AgAsO₃ (C2/m), electrons as charge carriers by HSE06 + spin-orbit coupling => thermopower at 900 K for a doping level of 1e+18 cm⁻³ -487 μV/K, thermopower at 900 K for a doping level of 1e+19 cm⁻³ -291 μV/K, thermopower at 900 K for a doping level of 1e+20 cm⁻³ -121 μV/K
Sr₃Ga₃Ge₂TaO₁₄ (P321) by r²SCAN => phonon frequency ω of the mode with the highest Raman intensity 520 1/cm, integrated intensity of the strongest Raman line as a percentage of the total 20, Raman scattering efficiency of the most intense mode 49 ×10⁻⁹ per cm per sr, spectrally integrated Raman efficiency (all bands) 250 ×10⁻⁹ per cm per sr, average high-frequency dielectric constant ε∞ 3.37